r2SCAN meta-GGA run on GdInO3 (gadolinium indate) [P63cm, hexagonal], Zn at an interstitial site finished: single-Zn insertion potential = -1.53 V, relaxation volume of one Zn interstitial = 18.2 Å^3, Δμ_tot of the cell upon incorporation of a single Zn atom = 0.00 μ_B